Formula, Symmetry, Case, Theory, Remark, Result
AsSe2, C2/m, "free-standing 2D crystal, 3 ML", PBEsol+D3, -, conduction band minimum below the vacuum level 4.35 eV
SiGe2Sb3Te9, Cm, -, MACE-MPA-0 (machine-learned potential), doubtful: it includes the strain energy of another functional's geometry, mixing enthalpy with respect to R3m GeSbTe3 and R3m SiSbTe3 -1.291 meV per atom
PrCrO4, I41/amd, "(110) facet, film 5.1 angstroms in thickness", PBEsol+SOC, -, DOS near EF (about ±0.2 eV) 1.158 states/eV per atom; maximum atom-resolved spin moment 1.826 Bohr magnetons; maximum absolute m_orb over all atomic sites 1.257 Bohr magnetons
Fe2Pd6Ag, C2/m, "(001) facet, film 7.6 angstroms in thickness", HSE12s, -, net magnetization 0.92 Bohr magnetons per atom
Zr2Mo2SiGe, P21/m, -, DFT (LDA), -, DOS near EF (about ±0.4 eV) 0.483 states/eV per atom
Co2Te2ClBr, Pmm2, -, PBEsol+SOC, -, net magnetization 0.00 Bohr magnetons per atom
Ga3SeS2, Cm, -, DFT (LDA), doubtful: it includes the strain energy of another functional's geometry, heat of formation -0.69 eV/atom
Na5HCl4, I4/mmm, "(100) surface, 3.9 Å film", DFT-PBEsol, -, conduction band minimum below the vacuum level 1.78 eV
TaMn2Ge, P4/mmm, "substitutional lead on the tantalum site (Pb(Ta)), 1 of 8 replaced", DFT-PBEsol, -, DOS near EF (about ±0.4 eV) 0.850 states/eV per atom; total spin magnetic moment of the cell 8.772 Bohr magnetons; maximum atom-resolved spin moment 0.682 Bohr magnetons
ZnCoTe2O6, P21/c, -, r²SCAN+rVV10, -, calculated energy band gap 1.51 eV
Pd2ZnIn2, -, "film with its surfaces parallel to the (100) planes, slab thickness of about 10 Å, indexed in the ordered cell, In atoms nearest the surface replaced with Sn", HISS+SOC, -, DOS near EF (about ±0.2 eV) 0.247 states/eV per atom
La4GeTe3, Cmmm, "substitutional sulfur on the tellurium site (S(Te)) (site 2 of 2), 1 of 12 replaced", DFT-r2SCAN, -, DOS near EF (about ±0.4 eV) 0.441 states/eV per atom
MnCoPd3Ni3, P4mm, "substitutional magnesium on the manganese site (Mg(Mn)), 1 of 4 replaced", DFT-r2SCAN, -, substitutional energy 0.23 eV
TaPd2Cu, I4/mmm, "(100) facet, film 5.8 angstroms in thickness", DFT-HSE06, -, DOS near EF (about ±0.2 eV) 0.648 states/eV per atom
VWAsP, Pmn21, "(010) surface, 17.1 Å film", DFT-r2SCAN, -, mean nearest-neighbour distance 2.429 Å; film thickness (nucleus to nucleus) 16.35 Å; shortest nearest-neighbor distance 2.359 Å
IrNiCuAl, F-43m, -, DFT-HSE06, doubtful: it includes the strain energy of another functional's geometry, heat of formation -0.45 eV/atom